Computed values

low-density a-InGaZnO4 model with ρ = 4.75 g·cm⁻³, O atom (bonded to 1 In and 3 Zn; 3.92 Å from the defect) at interstitial H (charge -1; as H on metal; nearest metals Zn at 1.6 Å, In at 2.1 Å, Zn at 2.1 Å, Ga at 3.0 Å and In at 3.2 Å); HSE06 on r2SCAN geometries (remark: such values missed their lab check; a learned potential made the glass; usually not the lowest form at this charge); NQCC C_Q for ¹⁷O 2.40 MHz